Simulation summary

With r²SCAN ΔSCF on r²SCAN+rVV10 geometries, we obtain for a surface Ga atom (bonded to 3 O, and to O of the adsorbate; level with the adsorbate-free surface's top heavy atom; one of 2 alike) beside reacted H2O2 (split into O2 (on Ga) and 2 × H (on O)) on beta-Ga2O3 (010) (clean surface) (coverage 0.73 per nm²) (remark: its lab check passed, but had no case like this; the surface is metastable, as it has a lower form; other products may be lower) a core-level Ga 2p3/2 binding-energy shift (relative to the substrate's own line) of 0.30 eV, an initial-state part of the Ga 2p3/2 shift (relative to the substrate's own line) of 0.23 eV and a final-state (screening) part of the Ga 2p3/2 shift (relative to the substrate's own line) of 0.07 eV.